Simulation summary

Within r2SCAN meta-GGA, Zr6N in R-3, No. 148 is found to have a net magnetic moment μ of 0.00 μB per atom.